Formula, Case, Method, Remark, d(Si–S) of the new bond in the product [Å]
"methylated amorphous SiO2 (a model of SiOCH), with 2.8 Si-CH3 and 1.4 OH per nm²", "reaction OH* + CF3C2H4SH → C3H4F3S* + H2O, 1.45 nm² cell", r2SCAN+rVV10, one patch of a glass that a learned potential made; the slab may have a lower form, 2.11